Simulation summary

monoclinic NbAlBa4O8 (P21/c) | r2SCAN meta-GGA | VB1–VB2 splitting 0.00 eV